DFT results

When a Ni dopant on a Co site (Ni_Co) in orthorhombic Mn2CoB2 in Cmmm (on 1 of 6 sublattice sites) is calculated with DFT (PBEsol), the substitution energy is 0.06 eV.
We ran SCAN+rVV10 on an As dopant on a Se site (As_Se) (site 1 of 3) in hexagonal TaW3S2Se6 in P-6m2 (on 1 of 18 sublattice sites) (remark: doubtful: it includes the strain energy of another functional's geometry) and found that its substitution energy is 1.73 eV.
We ran DFT (PBEsol) on an Y dopant on a Sr site (Y_Sr) (12-fold site) in orthorhombic Sr2Ta2O7 in Cmcm (on 1 of 8 sublattice sites) and found that its substitution energy is 0.63 eV.
We ran hybrid DFT (HSE06) on an As dopant on a Ti site (As_Ti) in α-TiAu (on 1 of 16 sublattice sites) and found that its substitution energy is 0.93 eV.
We ran DFT (PBEsol) on an Al dopant on a Cd site (Al_Cd) (site 2 of 3) in monoclinic ordered Cd0.6Zn0.4S0.6Te0.4 in Cm (on 1 of 9 sublattice sites) (remark: doubtful) and found that its substitution energy is 0.36 eV.
We ran DFT (PBEsol) on Ga substituting for In (10-fold site) in Ba4SrIn6 in P-6m2 (1 in 18) and found that its substitution energy is 0.04 eV.
We ran DFT (PBEsol) on an As dopant on a S site (As_S) (site 4 of 4) in weissbergite (TlSbS2) (on 1 of 16 sublattice sites) and found that its substitution energy is 1.58 eV.
When a substitutional Mg dopant (Mg_S) (site 1 of 2) in trigonal S in P3_2 (on 1 of 27 sublattice sites) is calculated with r2SCAN+D3(BJ), the substitution energy is -1.28 eV.
When an In dopant on a Ti site (In_Ti) in hexagonal TiB2 (on 1 of 8 sublattice sites) is calculated with MACE-MPA-0 (machine-learned potential), the substitution energy is 6.63 eV.
When a Ni dopant on a Pt site (Ni_Pt) in orthorhombic Mg2PtPd in Cmmm (on 1 of 8 sublattice sites) is calculated with DFT (PBEsol), the substitution energy is 1.49 eV.
When a Sb dopant on a S site (Sb_S) (site 2 of 3) in hexagonal Mo3VS6Se2 in P-6m2 (on 1 of 18 sublattice sites) is calculated with optPBE-vdW (remark: doubtful: it includes the strain energy of another functional's geometry), the substitution energy is 2.44 eV.
When a Pb dopant on a Tl site (Pb_Tl) in cubic Tl2ReCl6 in Fm-3m (on 1 of 8 sublattice sites) is calculated with BLYP (remark: not the ground state; doubtful: it includes the strain energy of another functional's geometry), the substitution energy is 1.10 eV.
When an O dopant on a N site (O_N) (site 3 of 3) in tetragonal ordered In0.8Al0.2N in I-4m2 (on 1 of 25 sublattice sites) is calculated with DFT (r2SCAN), the substitution energy is -2.41 eV.
When a Zn dopant on an In site (Zn_In) (site 2 of 3) in monoclinic ordered In0.375Ga0.625N in Cm (on 1 of 6 sublattice sites) is calculated with MS-PBEl (remark: doubtful: it includes the strain energy of another functional's geometry), the substitution energy is 1.13 eV.
When a P dopant on a N site (P_N) in rhombohedral Hf2InN in R-3m (on 1 of 7 sublattice sites) is calculated with DFT (LDA) (remark: doubtful: it includes the strain energy of another functional's geometry), the substitution energy is 3.16 eV.
We ran DFT (PBEsol) on a Ta dopant on a Cu site (Ta_Cu) in cubic Au3Cu in Pm-3m (on 1 of 8 sublattice sites) and found that its substitution energy is 0.62 eV.
When a Ga dopant on a Si site (Ga_Si) (next to 6 Pd and 3 Zr) in trigonal ZrPdSi in P31m (on 1 of 9 sublattice sites) is calculated with MS-PBEl (remark: doubtful: it includes the strain energy of another functional's geometry), the substitution energy is 0.33 eV.
We ran rMS-RPBEl on a Mg dopant on a Ti site (Mg_Ti) (site 1 of 2) in trigonal Ti2Si2MoC5 in P3m1 (on 1 of 8 sublattice sites) (remark: doubtful: it includes the strain energy of another functional's geometry) and found that its substitution energy is 2.21 eV.
We ran DFT (LDA) on Sb substituting for Ga in wurtzite GaAs in P63mc (1 in 18) (remark: doubtful: it includes the strain energy of another functional's geometry) and found that its substitution energy is 2.16 eV.
We ran r2SCAN+SOC on a Sb dopant on a S site (Sb_S) (next to 3 Re) in rhombohedral TaRe3S4Te4 in R3m (on 1 of 16 sublattice sites) and found that its substitution energy is 1.78 eV.
We ran PET-MAD-S 1.6 (machine-learned potential) on a Sb dopant on a Ge site (Sb_Ge) in monoclinic BaAu3Ge in C2/m (on 1 of 6 sublattice sites) and found that its substitution energy is -0.02 eV.
When a Cd dopant on a Mg site (Cd_Mg) in cubic Mg2GeO4 in Fd-3m (on 1 of 16 sublattice sites) is calculated with TM (remark: doubtful: it includes the strain energy of another functional's geometry), the substitution energy is 4.32 eV.
We ran PET-OMat-S (machine-learned potential) on Pd substituting for Sn in kesterite Cu2ZnSnSe4 in I-4 (1 in 4) and found that its substitution energy is 1.27 eV.
We ran DFT (PBEsol) on a Fe dopant on a Ge site (Fe_Ge) (3-fold site) in rhombohedral ZrGe2N4 in R3m (on 1 of 8 sublattice sites) and found that its substitution energy is 1.45 eV.
We ran BEEF-vdW on an Y dopant on a Ti site (Y_Ti) in α2-Ti3Al (on 1 of 18 sublattice sites) and found that its substitution energy is 1.26 eV.
When an As dopant on a Si site (As_Si) (site 4 of 7) in orthorhombic ordered Sn0.125Si0.875 in Pmm2 (on 1 of 28 sublattice sites) is calculated with DFT (PBEsol), the substitution energy is 0.39 eV.
When a Bi dopant on a Nb site (Bi_Nb) in monoclinic Ba2LaNbO6 in C2/m (on 1 of 4 sublattice sites) is calculated with rev-vdW-DF2 (remark: doubtful: it includes the strain energy of another functional's geometry), the substitution energy is 6.25 eV.
We ran TM on a C dopant on a N site (C_N) (next to 1 Nb, 1 Ta and 4 Ti) in tetragonal ordered TiTa0.5Nb0.5N2 in I4/mmm (on 1 of 20 sublattice sites) (remark: doubtful: it includes the strain energy of another functional's geometry) and found that its substitution energy is 1.06 eV.
When a Ge dopant on a Si site (Ge_Si) in cubic SrSiO3 in Pm-3m (on 1 of 8 sublattice sites) is calculated with MACE-MPA-0 (machine-learned potential), the substitution energy is 2.67 eV.
When a Co dopant on a Rh site (Co_Rh) in tetragonal RhPd6Ni in P4/mmm (on 1 of 4 sublattice sites) is calculated with MACE-MPA-0 (machine-learned potential), the substitution energy is -0.12 eV.
When Al substituting for Sn in Mo3SnS6Se2 in P3m1 (1 in 4) is calculated with DFT (r2SCAN) (remark: doubtful: it includes the strain energy of another functional's geometry), the substitution energy is -2.09 eV.
We ran hybrid DFT (HSE06) on a Rh dopant on a vanadium site (Rh_V) in VO2(R) (on 1 of 8 sublattice sites) (remark: doubtful: it includes the strain energy of another functional's geometry) and found that its substitution energy is 5.21 eV.